Within HSE, substitutional F at the O site in low-density amorphous InGaZnO4 (ρ = 4.75 g/cm³) (first coordination shell of the O site before defect formation: Ga 1.88 Å, Zn 2.01 Å, In 2.26 Å, In 2.45 Å) (remark: a learned potential made the glass; not checked against measurements; one site in one model) is found to have a reaction energy of filling the O vacancy (negative if favourable) (from ½F2, charge 0 when empty and +1 when filled, Fermi level at the conduction band minimum) of -4.57 eV and a reaction energy of filling the O vacancy (negative if favourable) (from ½F2, charge +2 when empty and +1 when filled, Fermi level at the conduction band minimum) of -4.71 eV.

Within RPBE, grain-boundary F in bcc W, S3 (111)[1-10] symmetric tilt boundary (solute coverage of one atom per 0.70 nm²) (remark: only its sign in r2SCAN was checked against measurements) is found to have a Rice-Wang change in the work of separation per solute atom (negative if embrittling) (solute at its most stable site on either fracture surface) of -4.12 eV.

a free-standing (0001) film of 6 cation layers cut from wurtzite (P63mc) AlN (2×2 cell, with 4 × (Cl⁻ added on the positive face and H⁺ added on the negative face) per 33 Å² cell) was studied in r²SCAN+rVV10 (remark: not checked against measurements), where its mean bond length in cation layer 1 (counted from the polarization's positive face) equals 2.128 Å, its mean bond length in cation layer 2 (counted from the polarization's positive face) equals 1.892 Å, its mean bond length in cation layer 3 (counted from the polarization's positive face) equals 1.893 Å, its mean bond length in cation layer 4 (counted from the polarization's positive face) equals 1.893 Å, its mean bond length in cation layer 5 (counted from the polarization's positive face) equals 1.894 Å and its mean bond length in cation layer 6 (counted from the polarization's positive face) equals 1.881 Å.

The (110) surface of CoSi2 (fluorite structure, unreconstructed, terrace ending in a whole Si-Co-Si layer, vicinal to (111), second lowest-energy edge termination in PBEsol at midway chemical potentials, whose least coordinated atom is Si with 3 neighbours, with 1 more Si atom per period than the crystal and its terraces would have) was studied in GGA-PBEsol (remark: not checked against measurements), where its surface energy (chemical potentials midway between the pure elements' limits) equals 2.59 J/m2.

Within PBE0-D3(BJ)//ωB97X-D3(BJ), the vapor-phase abstraction reaction of TiBr4 with hydrogen atoms producing TiBr3 and HBr (remark: the same calculation in ωB97M-V missed its lab check on transition metals' reaction enthalpies) is found to have a reaction enthalpy at 298 K of -57.5 kJ/mol.

The Zr-F pair (ZrSi–FO) in low quartz (silica) (charge +1, C1 symmetry, atom: the defect's F, with 1 Si as neighbours) was studied in r²SCAN, where its single-atom (Einstein) wavenumber (stiffest axis, with all other atoms held) equals 711 cm-1, its single-atom (Einstein) wavenumber (middle axis, with all other atoms held) equals 228 cm-1 and its single-atom (Einstein) wavenumber (softest axis, with all other atoms held) equals 219 cm-1.

the gas-phase dissociative electron attachment e⁻ + Si2Me6 → SiMe2(SiMe3) + CH3⁻ was studied in ωB97M-V//ωB97X-D3(BJ) (remark: not checked against measurements), where its thermochemical threshold energy at 0 K equals 3.76 eV.

the gas-phase reaction YCl2(OiPr) → YCl2 + OiPr was studied in a collision-limit estimate on ωB97M(2)//PBE0-D3(BJ) (remark: not checked against measurements), where its log10 of an upper bound on the high-pressure rate constant in s⁻¹ (200 °C) equals -36.4, its log10 of an upper bound on the high-pressure rate constant in s⁻¹ (300 °C) equals -26.8 and its log10 of an upper bound on the high-pressure rate constant in s⁻¹ (400 °C) equals -20.0.

Within r²SCAN-D4//ωB97X-D3(BJ), the gas-phase dissociative electron attachment e⁻ + ZnCl2(NHMe2) → ZnCl(NHMe2)⁻ (as loosely held pieces) + Cl (remark: not checked against measurements) is found to have a thermochemical threshold energy at 0 K of 3.04 eV.

Within RPBE-D3//r²SCAN+rVV10, TiCl4 on clean Si0.5Ge0.5(100)-p(2×2) with buckled dimers (associative (non-dissociative) adsorption at 0.82 nm⁻²) (remark: the same calculation in r2SCAN+rVV10 missed its lab check; partly dissociated, with a bond stretched by over 18%; one random arrangement of the alloy; at best metastable, as a reacted form is lower in r2SCAN+rVV10) is found to have an adsorption energy (negative if bound) of -0.85 eV.

wurtzite AlN with silicon substituted on 6.25% of cation sites and a compensating cation-vacancy concentration of 2.08% of cation sites ((0001) film, in-plane biaxial strain 0%, a single quasi-random Al44Si3N48 configuration) was studied in r²SCAN+rVV10 (remark: this method missed its lab check), where its electromechanical coupling kt² equals 6.9 %.

Within HSE, a N vacancy (VN) in beta-silicon nitride (nitrogen site having 3 silicon neighbours, mean distance 1.74 Å, excess of spin-up over spin-down worth 1 μB at charge 0 and 0 μB at charge -1, charge 0 relaxed to a metastable form) (remark: from an extrapolated curve; such barriers missed their lab check, and real ones can be far lower) is found to have a classical capture barrier from the configuration-coordinate curves (electron capture at charge 0) of 0.86 eV.

the gas-phase reaction Al(CH3CH(CH2)CH3)2(dmap) → Al(CH3CH(CH2)CH3)2 + dmap (dmap: 1-dimethylamino-2-propoxide) was studied in a collision-limit estimate on CCSD(T)//PBE0-D3(BJ) with Lindemann falloff (remark: not checked against measurements), where its log10 of an upper bound on the rate constant in s⁻¹ (300 °C, in 100 Pa of N2) equals -32.0.

Within HSE, a native O interstitial (O_i) in monoclinic hafnium oxide in P21/c (total magnetization (μB): 0 for q = +2, 1 for q = +1) is found to have a mass-weighted displacement ΔQ between the charge states (+2/+1) of 4.87 amu^½ Å and a largest displacement of an atom between the charge states (+2/+1) of 0.52 Å.

Within rev-vdW-DF2, the reaction CHCHCHCHCCHC* + O* → CCHCHCHCCHC* + OH* on Ru(10-11) is found to have a C-H distance in the transition state (breaking bond) of 1.36 Å, a H-O distance in the transition state (forming bond) of 1.23 Å, a magnitude of the transition state's imaginary frequency (rigid slab) of 1436 cm-1, a net Bader charge on the adsorbate in the transition state of -1.93 e and a zero-point correction to the forward barrier of -0.13 eV.

Sn-alloyed SrTiO3 perovskite with 1 Sn on the Ti sublattice per 8 formula units (stress-free, space group R3, pseudocubic axes a ≤ b ≤ c) was studied in r²SCAN+rVV10 (remark: not checked against measurements; the cell is polar, so this may be a frozen ferroelectric's response; omits the quantum motion that keeps real SrTiO3 non-polar; includes local shifts around the defects), where its ionic polarization from formal charges equals 10.9 μC/cm².

Within r²SCAN+rVV10//rev-vdW-DF2, CH3C(C)CH3 adsorbed on Si-terminated Mo5Si3(110) (remark: the same calculation in rev-vdW-DF2 missed its lab check) is found to have a formation energy (against CH4(g) and H2(g)) of 3.23 eV.

wurtzite AlN doped with 25% Sc on the cation sites ((0001) layer under equibiaxial strain of +1%, one Al36Sc12N48 special quasi-random cell, domain-wall-free polarity inversion through the h-BN-like layered structure) was studied in r²SCAN (remark: not checked against measurements), where its switching barrier equals 225.4 meV per formula unit and its energy of the reversed state relative to the start, with the dopants left in place equals 3.9 meV per formula unit.

Within RPBE, P substituting for Si (PSi) in titanium monosilicide in Pnma (remark: not checked against measurements) is found to have a formation energy relative to that of P's most stable site (extreme Ti-rich limit, where a native defect costs no energy) of 0.00 eV, a formation energy relative to that of P's most stable site (extreme Si-rich limit, where a native defect costs no energy) of 0.02 eV and a formation energy relative to that of P's most stable site (chemical potentials midway between their two extremes) of 0.00 eV.

the Si_Al substitutional defect in an Mo(110)/amorphous Al2O3/Mo(110) metal-insulator-metal stack (4-fold O-coordinated site in a-Al2O3, 3.1 Å from the electrode's outermost plane at interface 1, 8.9×10¹³ cm⁻²) was studied in LAK (remark: one site in one model; not checked against measurements), where its formation energy at the electrode's Fermi level (against Si and fcc Al) equals 1.56 eV.

Within r²SCAN, interstitial H at the metastable form of the coincidence interface of Al3Sc(111) with N-terminated wurtzite AlN(000-1) (area per solute 1.16 nm², supercell with 4:13 surface cells, rotation angle 13.9°, in-plane strains in AlN of 3.2% and 3.2%) (remark: this method missed its lab check; an idealized interface, with no sites tried inside the AlN; the clean interface may be only metastable; the conductor would break within itself first; the fracture surfaces are metastable; includes a transfer of charge that parted faces wouldn't have) is found to have a Rice-Wang change in the work of separation per solute atom (negative if embrittling) (solute on the AlN fracture surface) of -1.87 eV and a change in the work of separation per area (solute on the AlN fracture surface) of -0.26 J/m².

Within PBE0-D3(BJ) on r²SCAN+rVV10 geometries, one NH3 molecule in borophosphosilicate glass with three B and two P to 14 Si (modelled as Si28B6P4O75) (at one cell's bottleneck, in a ring of 8 Si, 3 B, 1 P and 12 O atoms, centred 2.08 Å from the nearest atom of the undisturbed glass, closest contact H to O 1.91 Å) (remark: not checked against measurements; the glass is a bond-switching model; a lower path may be missing; a structure isn't fully relaxed) is found to have a barrier to diffusion (highest point of the easiest path through the glass, relative to the lowest site) of 1.62 eV.

Within r²SCAN with HSE06 band edges, In substituting for Mg (InMg) in sellaite (magnesium fluoride) (remark: this method missed its lab check on levels) is found to have a zero phonon line (hole capture at charge 0) of 6.68 eV, a relaxation energy (hole capture at charge 0) of 1.94 eV, a mean phonon energy (hole capture at charge 0) of 57 meV, a lower bound on the Huang Rhys factor (hole capture at charge 0) of 33.8, a classical barrier to nonradiative capture (hole capture at charge 0) of 2.89 eV and an emission width at 300 K (hole capture at charge 0) of 0.88 eV.

H in an interstitial position (H_i) in m-zirconia (defect charge -1, C1 point symmetry) was studied in HSE06 at r²SCAN's lattice, where its mean distance from H to 2 Zr neighbours (for the defect's H) equals 2.013 Å.